First-principles data

1. reaction NH3* + O* → NH2* + OH* on Ni/Si-terminated NiSi(010) (axes b < a < c): rev-vdW-DF2 (remark: this method missed its lab check) ΔE‡ from the separately adsorbed reactants 0.49 eV
2. amorphous WO3 with 4.1 OH per nm² (a model of tungsten's native oxide), reaction O-H* + Hf(OiPr)4 → O-Hf(OiPr)3* + iPrOH (Hf(OiPr)4 = tetraisopropoxohafnium), 1.46 nm² cell: HSE06-D3(BJ)//r2SCAN+rVV10 (remark: not checked against measurements; one patch of a glass that a learned potential made; other bonds change too) final-state energy with products adsorbed, relative to reactants at infinite separation -2.96 eV, E(separated products) − E(separated reactants) -1.69 eV, gaseous product desorption energy 1.28 eV
3. amorphous Al2O3 with 7.2 OH per nm², MoO2Cl2 adsorbed on a full inhibitor layer of 1,2-ethanedithiol (bound by ethanedithiol + OH* → C2H5S2* + H2O; 2.7 per nm²), 1.11 nm² cell: transition-state theory on ωB97M-V//r2SCAN+rVV10 (remark: not checked against measurements; one patch of a glass that a learned potential made; the slab has a lower form; with estimated vibrations) Arrhenius E$_{des}$ for intact molecular desorption at 400 °C 1.02 eV, 250 °C rate constant for desorption as the intact molecule, as log10(k/s⁻¹) 8.7, 400 °C rate constant for desorption as the intact molecule, as log10(k/s⁻¹) 10.9, 550 °C rate constant for desorption as the intact molecule, as log10(k/s⁻¹) 12.3
4. monoclinic HfO$_2$ [P2$_1$/c], zirconium hopping between interstitial positions, path: the lowest for long-range travel along one line, charge +4: HSE06 hybrid DFT (remark: a rival form or path lies close; not checked against measurements) migration volume ΔV$_m$ = ∂E$_m$/∂P 5.5 Å3, strain derivative of the migration barrier for biaxial strain in the (001) plane (tensile positive) 47 meV/%, strain derivative of the migration barrier for uniaxial stress along [100] (tensile strain positive) -60 meV/%
5. polar orthorhombic (Pca21) Hf0.5Zr0.5O2 with Y on 6.25% of the cation sites and compensating vacancies on 1.56% of the O sites, (111) film at 0% biaxial strain, one quasi-random Hf15Zr15Y2O63 cell, uniform polarization reversal through the tetragonal structure: DFT-LDA (remark: not checked against measurements) barrier height for polarization switching 42.4 meV per formula unit, relative energy of the reversed state (initial state = 0, dopants not redistributed) 14.9 meV per formula unit, c-axis spontaneous polarization, half the polarization change on switching 51.3 μC/cm²
6. In-Ga-Zn oxide (amorphous, 2:1:1 metal atomic ratio), Ga atom (bonded to 4 O; 3.46 Å from the defect) at interstitial H (charge -1; as H on metal; nearest metals In at 1.8 Å, In at 1.9 Å, Ga at 2.8 Å, In at 3.4 Å and Ga at 3.5 Å): HSE06 on r2SCAN geometries (remark: such values missed their lab check; a learned potential made the glass; usually not the lowest form at this charge) ⁷¹Ga C_Q -21.9 MHz
7. Si(110)/SiO$_2$ system, Si dangling bond (backed by three Si, a centre of the Pb family) near the interface, 0.7 Å into the Si from interface 2, total charge 0, reaction: Si• + H2O → Si-OH + H: HSE06 hybrid DFT (remark: one path at one site in one model; the bonds that change differ from those named; the released atom ends up bonded, not free; the products have a lower arrangement; not checked against measurements) relative energy of the final state (zero: separated neutral dangling bond and H$_2$O gas molecule) 0.76 eV
8. amorphous In-Ga-Zn oxide (In:Ga:Zn = 1:3:6), Ga atom (bonded to 4 O; 2.62 Å from the defect) at interstitial H (charge +1; as a hydroxyl; nearest metals Ga at 2.4 Å, Zn at 2.4 Å, Ga at 2.6 Å, In at 2.9 Å and Ga at 3.1 Å): r2SCAN meta-GGA (remark: not checked against measurements; a learned potential made the glass; without the cell's charged background, about 0.2 eV higher per unit of positive charge; with the core hole its sign may differ) initial-state ΔBE(Ga 1s) vs. the Ga mean in the defect-free film 0.09 eV, initial-state Ga 1s core-level binding energy shift relative to the same atom in the defect-free structure 0.14 eV
9. the gas-phase reaction [GaHCl2]2 → 2 GaHCl2: CCSD(T)//PBE0-D3(BJ) (remark: not checked against measurements) ΔH$_{diss}$(298 K) 97.5 kJ mol⁻¹
10. YZn$_{12}$ [I4/mmm], structure optimized with r2SCAN: r2SCAN+SOC + Boltzmann transport with a constant relaxation time (remark: the same calculation in r2SCAN missed its lab check on Hall coefficients for a constant mean free path; the mean Hall coefficient's sign depends on the scattering that is assumed) ordinary R$_H$ at 295 K (H ∥ a, low-field limit, negative if electron-like) -2.10 ×10⁻¹⁰ m³/C, 295 K low-field ordinary Hall coefficient (B along c, electrons negative, holes positive) 0.779 ×10⁻¹⁰ m³/C, ordinary Hall coefficient R$_0$ in the weak-field limit at 295 K, averaged over directions (negative for electron-like carriers) -1.14 ×10⁻¹⁰ m³/C
11. hydroxylated monoclinic ZrO2(-111), with 4.5 bridging OH per nm², O atom (in C2H7NOZr; bonded to H and Zr) of the adsorbed product of the step (O)2Zr(NMe2)2* + H2O → (O)2Zr(NMe2)(OH)* + HNMe2 (earlier: Zr(NMe2)4 binds at O-H and loses NMe2 as HNMe2, then the grafted group loses NMe2 as HNMe2 to another O-H), coverage 0.75 per nm²: r2SCAN+rVV10 (remark: the product may have lower forms) d(O–H) 0.96 Å, d(O–Zr) 1.96 Å, height h above the top non-H atom of the adsorbate-free slab 2.8 Å
12. α-cristobalite SiO$_2$(101) with 4.9 Q3 silanols (single Si-OH) per nm², reaction O-AlMe(OiPr)* + H2O + H2O → O-Al(OH)(OiPr)* + CH4 + H2O (co-reactant's ligand exchange; following O-H* + AlMe2(OiPr) → O-AlMe(OiPr)* + CH4; the grafted Al is bonded to one O and one OH of the surface), surface supercell of 1.63 nm²: transition-state theory on r2SCAN+rVV10 (remark: this method missed its lab check on barriers) log10 k$_{ads}$→TS (k in s⁻¹) at 100 °C -1.4, log10 k$_{ads}$→TS (k in s⁻¹) at 200 °C 1.5, log10 k$_{ads}$→TS (k in s⁻¹) at 300 °C 3.3, log10 k$_{ads}$→TS (k in s⁻¹) at 400 °C 4.6
13. Si-doped wurtzite AlN with Si on 12.5% of cation sites and charge-compensating vacancies on 4.17% of cation sites, zero pressure, one Al$_{40}$Si$_6$N$_{48}$ SQS, single-domain state: DFT-LDA (remark: the same calculation in r2SCAN+rVV10 missed its lab check) d33 6.3 pm/V, d31 -2.5 pm/V, d15 -3.3 pm/V, piezoelectric strain coefficient d33,f of a laterally clamped film, along c 4.81 pm/V
14. Ni3Si [Pm-3m], N migration by the interstitial mechanism, under 1 bar of N2, as if the solution stayed dilute and no compound formed: PBEsol + harmonic transition-state theory on rescaled r2SCAN geometries and vibrations (remark: not checked against measurements; reaching this path from the most stable site may cost more) log10 P (permeability in atoms/m/s, T = 100 °C) -22.5, log10 P (permeability in atoms/m/s, T = 400 °C) -4.4, log10 P (permeability in atoms/m/s, T = 800 °C) 4.0
15. reaction Rh(EtCp)* + O* → Rh* + cyclo[C(CH2CH3)(O)CHCHCHCH]* on Rh(111): harmonic transition-state theory on RPBE//rev-vdW-DF2 (remark: the saddle is only one stage's, and another may be higher; a much lower path may exist; DFT didn't follow the whole path) log10 of the site-normalized forward rate constant in s⁻¹ at unit coverages, 200 °C -12.4, log10 of the site-normalized forward rate constant in s⁻¹ at unit coverages, 300 °C -8.1, log10 of the site-normalized forward rate constant in s⁻¹ at unit coverages, 400 °C -5.2, common logarithm of the rate constant of the back reaction in s⁻¹ per site, at 300 °C and unit coverages 7.2
16. (Al, Ta) co-doped rutile TiO$_2$ with 1 Al and 1 Ta on Ti sites in 8 formula units, most stable arrangement identified, unstressed, Cm (No. 8), ideal rutile frame with a ≤ b, mechanically clamped monodomain at 0 K: DFT (PBEsol) (remark: the same calculation in r2SCAN+rVV10 missed its lab check; the cell is polar, so this may be a frozen ferroelectric's response; undoped rutile TiO2 comes out much too soft) ε$_r$ along b between E = −1 and +1 MV/cm 123, polarisation response to a 1 MV/cm field along b, in the less polarisable sense 10.69 μC/cm², b-axis energy storage density (ESD) at 1 MV/cm in the stiffer sense 5.22 J/cm³, ΔP$_b$ from 0 to 1 MV/cm (E ∥ b, softer sense) 10.95 μC/cm², energy storage density at 1 MV/cm along b, in the softer direction 5.49 J/cm³
17. InGaZnO$_4$ in the amorphous state, In atom (bonded to 5 O; to 6 O without the defect; 2.65 Å from the defect) at an O vacancy holding one H (charge +1; as H on metal; the missing O was bonded to 2 In and 2 Zn; nearest metals In at 2.0 Å, Zn at 2.2 Å, Zn at 2.2 Å, In at 2.6 Å and Zn at 3.2 Å): r2SCAN meta-GGA (remark: not checked against measurements; a learned potential made the glass; without the cell's charged background, about 0.2 eV higher per unit of positive charge; with the core hole its sign may differ) initial-state ΔBE(In 1s) vs. the In mean in the defect-free film 0.39 eV, initial-state In 1s core-level binding energy shift relative to the same atom in the defect-free structure 0.38 eV
18. wurtzite AlN with In on 25% of the cation sites, with the dopants filling whole columns along c, stress-free, Al36In12N48 cell, lowest unconstrained path found for polarization reversal in 48 formula units: DFT-LDA (remark: not checked against measurements) barrier height for polarization switching 98.1 meV per formula unit
19. the aqueous oxidation of the Ge-Si bond of GeH2(SiH3)-SiH3 (a cluster model of SiGe) by ClO⁻, 3 further explicit waters, etchant at 1 mol/L, one-step oxidation: r2SCAN-D4/SMD//B3LYP-D4 (remark: this method missed its lab check) reactant-complex free energy at 25 °C, referenced to the free reactants 31.3 kJ mol⁻¹, Gibbs energy of the transition state relative to the separated reactants (Ge-O forms, Si-O forms, Ge-Si breaks and O-Cl breaks, 25 °C) 29.5 kJ/mol, ΔG of the product complex vs. separated reactants (25 °C) -363.8 kJ mol⁻¹
20. AlN [P63mc], threading mixed (a+c) dislocation, Burgers vector 1/3⟨11-23⟩, line along [0001], glide plane (1-100), lowest core structure found, dipole array with cores 17 Å apart: HSE06 on r2SCAN geometries (remark: not checked against measurements; a split core, whose energy depends on the cell; the lowest core is split in two, so its energy depends on the cell) total dislocation energy per unit length, core plus elastic, averaged over two inequivalent cores 4.265 eV/Å
21. (Li, Si)-codoped w-AlN with Li on 2.08% and Si on 4.17% of cation sites, cell and ions relaxed to zero stress, single Al$_{45}$Si$_2$LiN$_{48}$ SQS cell: DFT-LDA static k value perpendicular to the c-axis at fixed strain 8.16, low-frequency dielectric constant for E ∥ c, clamped cell 9.71
22. O interstitial in amorphous Ga-Zn-O (Ga:Zn = 5:1), site that forms a peroxide in charge state 0, with one O bonded to Ga at 2.00 Å and Zn at 2.32 Å and the other to Ga at 1.89 and 1.93 Å: DD-PBE0 (remark: a learned potential made the glass; not checked against measurements, and a related check on crystals missed; a single hole may be bound too weakly; one site in one model) effective electron–electron correlation energy U -1.36 eV
23. solid In(C4H7)3 (C4H7 has SMILES C=C([CH2-])C), one-dimensional polymer, space group P21/c, primitive-cell Z = 4: rev-vdW-DF2 density 1.469 g/cm3, lattice parameter along the unique axis 9.756 Å
24. (111)-oriented polar orthorhombic Hf$_{0.5}$Zr$_{0.5}$O$_2$ (space group Pca2_1) between short-circuited (0001)-oriented ruthenium electrodes, 6 cation planes thick, ordered alloy, hcp Ru strained to fit the film, abrupt single-domain model, polarization counted from cubic fluorite, with 1 O removed for each outermost cation at its top interface, polarized toward the top interface: RPBE on r2SCAN+rVV10 geometries (remark: not checked against measurements) electric field in the film perpendicular to the interfaces (positive in the polarisation direction) -1.7 MV/cm